First-principles data

EV93 run on HfZnN₂ (11-20) surface in R-3m, film 13.2 angstroms in thickness finished: computed direct band gap = 1.667 eV